Simulation summary

formula	symmetry	case	theory	remark	result
first intermediate in the aqueous cleavage of the Zn-O bond of Zn(OH)(H2O)2-OGa(OH)2(H2O) (a cluster model of an oxide of In, Ga, Zn or Sn, such as IGZO or ITO) by HF2⁻	-	3 further explicit waters, etchant at 1 mol/L, a path on which the metal first binds the new group; at this point: with the bond whole and a new group other than water on the metal	ωB97M-V/SMD//B3LYP-D4	-	WBI of the Zn–O bond to the leaving group 0.12; WBI of the newly formed Zn–F bond 0.15
monoclinic HfO₂	P2₁/c	In_Hf–Cuᵢ, charge -1, spin 1/2, about C1 symmetry, nucleus: O with 1 Cu at 1.97 Å, 2 Hf at 2.07 to 2.12 Å and 1 In at 2.20 Å, 1.97 Å from the atom with the most spin	hybrid DFT (HSE06)	this charge is never the stable one	¹⁷O A-tensor eigenvalue of smallest magnitude -17.7 MHz; ¹⁷O HFC principal value A_ii (second largest in magnitude) -18.1 MHz; ¹⁷O principal hyperfine coupling constant (largest in magnitude) -56.6 MHz; core-polarization contribution to the ¹⁷O isotropic hyperfine coupling constant 10.5 MHz